Simulation summary

amorphous HfO2 with 6.7 OH groups/nm², Cl atom (bonded to Al, and to Hf of the surface) of intact adsorbed AlMeCl2, coverage 0.84 per nm²
functional: HSE06 ΔSCF on r2SCAN+rVV10 geometries
remark: its lab check passed, but had no case like this; one small patch, and a learned potential made the glass; partly dissociated, with a bond stretched by over 18%
BE(Cl 2p3/2) relative to E_vac of the surface prior to adsorption (single-line experimental calibration): 202.51 eV

clean (100) surface of germanium with p(2×2) ordering of buckled dimers, Cl atom (in AlCl2; bonded to Al; one of 2 alike) of the adsorbed product of the step AlCl3 → AlCl2* + Cl*, coverage 0.78 per nm²
functional: PBEsol ΔSCF on r2SCAN+rVV10 geometries
remark: its lab check passed, but had no case like this; the product may have lower forms
BE(Cl 2p3/2) relative to E_vac of the surface prior to adsorption (single-line experimental calibration): 203.16 eV

α-cristobalite SiO2(101) surface with 4.9 single silanol groups per nm², Cl atom (bonded to W; accepting an H bond from O; one of 2 alike) of intact adsorbed WCl5, coverage 0.61 per nm²
functional: HSE06 ΔSCF on r2SCAN+rVV10 geometries
remark: its lab check passed, but had no case like this
BE(Cl 2p3/2) relative to E_vac of the surface prior to adsorption (single-line experimental calibration): 204.42 eV